Simulation summary

| formula | space group | system | functional | remark | result |
|---|---|---|---|---|---|
| Mn$_2$Fe$_4$SnSi | P4/mmm | 1 + 1 superlattice | r2SCAN | doubtful: the average over energy may be far from the value at the Fermi level itself, and can even change the other way | spin polarisation near the Fermi level -23.66 % |
| Hf4MnFe3 | P4/mmm | - | BEEF-vdW | - | spin polarisation near the Fermi level -14.87 %; largest atomic spin magnetic moment 0.360 Bohr magnetons |
| Cr$_2$Ru$_3$Rh$_3$Zn$_4$ | Pmmm | 2 + 2 superlattice | PBEsol | - | spin polarisation near the Fermi level 27.13 % |
| Mn$_2$Ga$_2$Se$_5$ | - | two-dimensional (2D) nanosheet | r2SCAN+rVV10 | not the ground state; doubtful | spin polarisation near the Fermi level 72.34 % |
| TiCo$_2$Pt | P4/mmm | - | PBEsol | doubtful | spin polarisation near the Fermi level -46.80 % |
| SmOBr | P4/nmm | - | LDA (VWN) | - | spin polarisation near the Fermi level 99.99 %; largest atomic spin magnetic moment 5.138 Bohr magnetons |